Computed values

one-shot HSE06 on r²SCAN+rVV10 orbitals and geometries predicts that a vacuum-separated HfO₂ (110) slab containing 16 cation planes and constructed from the non-centrosymmetric orthorhombic structure (space group Pca2_1) (polar axis: c, adsorbates: none) (remark: this method missed its lab check; the k-mesh can miss a band edge) has an ionization energy from the bulk VBM averaged over both surfaces of 6.99 eV.
HSE06 (relaxed in HSE06) + transition-state theory with r²SCAN prefactors gives interstitial H in non-crystalline In-Ga oxide of metal ratio In:Ga = 1:2 (180-atom model no. 1) (remark: a learned potential made the glass; the activation energy is too high, to judge by measurements; the highest saddle's energy is only estimated) a lg(D / cm² s⁻¹) at 100 °C for q = +1 of -20.5, a lg(D / cm² s⁻¹) at 200 °C for q = +1 of -16.4, a lg(D / cm² s⁻¹) at 300 °C for q = +1 of -13.7 and a lg(D / cm² s⁻¹) at 400 °C for q = +1 of -11.8.
HSE06 gives an Al vacancy in α-aluminum(III) oxide (space group R3̄c) (charge-state-specific ground-state geometry) (remark: the supercell may bias an open shell's anisotropy; not checked against measurements) a lowest eigenvalue of the elastic dipole tensor in charge state -2, with the Fermi level at the VBM (positive for lattice expansion) of 1.7 eV, a second-largest principal value of the elastic dipole tensor Pij at q = -2 with the Fermi level at the valence band edge (positive sign for expansion) of 11.3 eV and a P1 in the -2 charge state for EF = Ev (elastic dipole principal values ordered P1 ≥ P2 ≥ P3, positive for dilatation of the crystal) of 13.6 eV.
r²SCAN ΔSCF predicts that an O atom (neighbours Zn at 1.86 Å (which has 3 O), Zn at 2.03 Å (5 O), In at 2.18 Å (6 O), In at 2.22 Å (6 O); 3.01 Å from the defect) at an O vacancy holding one H (charge +1; as H on metal; the missing O was bonded to 1 Ga and 2 Zn; nearest metals Ga at 1.9 Å, Zn at 2.0 Å, Zn at 2.3 Å, In at 3.0 Å and Ga at 3.4 Å) in amorphous In-Ga-Zn oxide (In:Ga:Zn = 5:1:3) (remark: not checked against measurements; a learned potential made the glass; without the cell's charged background, about 0.2 eV higher per unit of positive charge) has an O 1s core-level binding energy shift relative to the O average in the defect-free film of 0.29 eV.